First-principles data

We ran r2SCAN meta-GGA on one extra Os atom in Mo3Si in Pm-3n (having taken the site of one Si, which it pushed off) and found that its net Bader charge of osmium is -1.41 e, its Os magnetic moment is 0 Bohr magnetons, its trace of the relaxation volume tensor is 24.3 Å³, its shortest Os-Si interatomic distance is 2.32 angstrom and its shortest Os-Mo interatomic distance is 2.65 angstrom.